Crystal & Symmetry & Case & Method & Remark & Result \\
\hline
Si & - & nitrogen interstitial neighboring bismuth on a lattice site (N_{i}–Bi_{Si}), total magnetic moment 1 μB for q = +1 and 0 μB for q = 0 & HSE06 & - & ΔQ (+1/0) 4.15 amu^½ Å; peak atomic displacement for the +1/0 charge-state pair 0.23 Å \\
ordered Hf0.5Zr0.5O2 & Pc, No. 7 & sulfur-on-oxygen substitution (S_{O}), O position, neighbour shell 2 Hf + 1 Zr averaging 2.11 Å, spin moment 0 μB at q = +2, 1 μB at q = +1, metastable at q = +1 & HISS & one charge is never the lowest (negative U) & ΔQ (+2/+1) 6.05 amu^½ Å; peak atomic displacement for the +2/+1 charge-state pair 0.74 Å \\